## slab model of the monoclinic HfO2 (110) surface (P21/c, free-standing, 8 cation layers), each surface carrying 2 added H2O per 38 Å²
LDA on r2SCAN+rVV10 geometries results
remark: the same calculation in r2SCAN+rVV10 missed its lab check
surface energy (mean of both faces, relative to the crystal and free H2O at 0 K): 0.04 J/m²
energy change from the bare film (per H2O taken up, negative if favorable): -1.986 eV